Q: What does r2SCAN shifted to the HSE06 gap give for W2U11Li8Na2O44 (P-1, triclinic)?
A: The long-wavelength refractive index is 2.05, the ε_∞ is 4.19, the refractive index at 589 nm is 2.11, the long-wavelength birefringence is 0.058, the Δn at 589 nm is 0.053 and the V_d is 22.

Task: estimate the r²SCAN result for IrRhNiZr (Pmmm, orthorhombic).
Answer: ω_p 5.06 eV, rms electron group velocity at E_F 4.17 ×10⁵ m/s, λ × ρ_0 8.97 ×10⁻¹⁶ Ω m², plasma frequency along the direction where it is lowest 4.57 eV, ω_p,max 5.50 eV and ρλ product along the best axis 7.28 ×10⁻¹⁶ Ω m²

Task: estimate the r²SCAN result for BaCm2F8 (C2/m, monoclinic).
Answer: E above hull 20 meV per atom, energy of cohesion 5.76 eV/atom, theoretical density 7.78 g/cm³, total moment μ_tot 0.00 μB per formula unit and formation energy per atom including spin-orbit coupling -4.225 eV/atom

Task: estimate the r2SCAN+U+rVV10 result for TiSrRbCl6 (Cc, monoclinic).
Answer: formation energy from the elements -2.29 eV/atom

Q: What does r²SCAN give for Cr5Mn4 (I4/mmm)?
A: The worst-axis ρ_0λ is 19.9 ×10⁻¹⁶ Ω m².

Task: estimate the r2SCAN+U result for Ti5La4Si4O22 (C2/m, monoclinic).
Answer: mean Bader basin volume V_Bader of La 17.9 Å³, mean Bader basin volume V_Bader of Ti 7.8 Å³, mean Bader basin volume V_Bader of Si 2.7 Å³ and mean Bader basin volume V_Bader of O 13.9 Å³

Task: estimate the r²SCAN result for ZnRh5Mg2P2 (P4/mbm, tetragonal).
Answer: mean Bader basin volume V_Bader of Mg 5.6 Å³, mean Bader basin volume V_Bader of Rh 18.7 Å³, mean Bader basin volume V_Bader of Zn 12.6 Å³ and mean Bader basin volume V_Bader of P 13.0 Å³

Task: estimate the r2SCAN shifted to the HSE06 gap result for TiFr2Te3O12 (R-3m, rhombohedral).
Answer: long-wavelength refractive index 1.98, ε_∞ 3.92, refractive index at 589 nm 2.04, long-wavelength birefringence 0.079, Δn at 589 nm 0.097 and V_d 23

Task: estimate the r²SCAN result for FrLiN2H4 (P6_222, hexagonal).
Answer: nitrogen electric field gradient (V_zz) -7.84 ×10²¹ V/m², EFG asymmetry (N) 0.74, magnitude of e²qQ/h at the N site 3.87 MHz, highest ν_NQR(N) 3.63 MHz, hydrogen electric field gradient (V_zz) 3.90 ×10²¹ V/m² and EFG asymmetry (H) 0.12

Task: estimate the r²SCAN result for Ba2InHfO6 (Fm-3m).
Answer: highest ν_NQR(O) 0.510 MHz

Task: estimate the r2SCAN+rVV10 result for C11H12ClFN2O2 (P-1).
Answer: effective mass of electrons at an angle of 9° to the crystallographic b axis 3.1 m_0, electron mass 9° off the ab-plane normal 11 m_0 and CB effective mass m_e* at 2° from the a* direction 18 m_0

Task: estimate the r²SCAN result for Sc20Si12C (P2/m).
Answer: total magnetic moment per atom 0.00 μB/atom

Q: What does r²SCAN give for Hf3Nb2B6 (Cmmm)?
A: The worst-axis ρ_0λ is 33.0 ×10⁻¹⁶ Ω m².

Q: What does r²SCAN give for Fe2ZrGe (Fm-3m)?
A: The total magnetic moment per atom is 0.00 μB/atom.

Task: estimate the r²SCAN result for Cu2CaTl3F9 (P-3m1, trigonal).
Answer: formation energy from the elements -2.33 eV/atom

Q: What does r²SCAN give for Pd3Li2O4 (Immm, orthorhombic)?
A: The first-neighbor distance r(Pd–O) is 2.03 angstrom and the first-neighbor distance r(Li–O) is 2.12 angstrom.

Task: estimate the r²SCAN result for AlAu4Ba2Si3 (P-4m2, tetragonal).
Answer: interband imaginary permittivity ε″ at 0.5 eV 45, interband imaginary permittivity ε″ at 0.75 eV 33, interband imaginary permittivity ε″ at 1 eV 19, interband imaginary permittivity ε″ at 1.25 eV 17, interband imaginary permittivity ε″ at 1.5 eV 16 and interband imaginary permittivity ε″ at 2 eV 15

Task: estimate the GW (G0W0 from HSE06) result for hexagonal-diamond germanium (P6_3/mmc, hexagonal).
Answer: computed minimum direct band gap 0.59 eV, VBM quasiparticle weight Z 0.78 and QP weight at the CBM 0.78

Q: What does r²SCAN give for Sn2Ag2Ba (P4/nmm, tetragonal)?
A: The Fermi-level DOS including spin-orbit effects is 0.46 per eV per atom.

Q: What does r²SCAN give for Cr3NdCs3O12 (C2/c, monoclinic)?
A: The average Cs Bader charge is 0.91 e, the average Nd Bader charge is 2.30 e, the average Cr Bader charge is 2.17 e and the average O Bader charge is -0.96 e.

Task: estimate the r²SCAN result for Al2Fe9V (P4/mmm, tetragonal).
Answer: worst-axis ρ_0λ 25.8 ×10⁻¹⁶ Ω m² and transport spin polarization 20 %

Task: estimate the HSE result for SrHPO3·H2O (P2_1/c, monoclinic).
Answer: computed minimum direct band gap 7.68 eV and computed band-gap energy (incl. SOC) 7.65 eV

Q: What does r2SCAN+rVV10 give for Ti2MnS6 (C2/m, monoclinic)?
A: The mean local plus induced spin moment per Mn atom is 3 μB.

Q: What does r²SCAN give for ZnMgCaSr (P4mm, tetragonal)?
A: The computed band gap E_g is 0.00 eV.